DFT results

| Formula | Space group | Case | Theory | E$_{vac}$ − E$_F$ [eV] |
|---|---|---|---|---|
| AgCu$_2$Sn$_2$ intermetallic | C2/m, No. 12 | (100) face, 7.7 Å film | PBEsol | 4.3 |